Calculated properties

cubic HfO2, wavelength: 213, thickness: 1200, diameter: 40, bias: 3, gap: HSE06, bands: semilocal by a photodiode's simulation (drift-diffusion, with HSE06's gap and AMSET on r²SCAN's bands) -> photodiode bandwidth 7.73 GHz, quantum efficiency at 213 nm 9 %, bandwidth-efficiency product 0.70 GHz, saturation current density 4880.4 A/cm²
Cd4SeS3 [P-43m], wavelength: 405, thickness: 500, diameter: 20, bias: 1.2, gap: HSE06, bands: semilocal by a photodiode's simulation (drift-diffusion, with HSE06's gap and AMSET on r²SCAN's bands) -> photodiode bandwidth 35.92 GHz, quantum efficiency at 405 nm 99 %, bandwidth-efficiency product 35.54 GHz, saturation current density 6071.8 A/cm²
Ba2InO3F [P4/nmm] by a photodiode's simulation (drift-diffusion, with HSE06's gap and AMSET on r²SCAN's bands) -> photodiode bandwidth 5.05 GHz, bandwidth-efficiency product 5.04 GHz, saturation current density 1226.0 A/cm², quantum efficiency at 266 nm 100 %
In2AsP [P-4m2], wavelength: 850, thickness: 1500, diameter: 30, bias: 3, gap: HSE06, bands: hse06 by a photodiode's simulation (drift-diffusion, with HSE06's gap and carriers and r²SCAN+rVV10's spectrum) -> photodiode bandwidth 35.33 GHz, quantum efficiency at 850 nm 100 %, bandwidth-efficiency product 35.21 GHz, saturation current density 4375.4 A/cm²